Compound	Space group	Case	Method	Distance between Au and its nearest neighbor Al in the +1 charge state [angstrom]	Distance between Au and its nearest neighbor Al in the -1 charge state [angstrom]
ordered AlSb0.125As0.875	F-43m	Au at an interstitial site, chemically ordered alloy	DD-RSH-CAM	2.52	2.52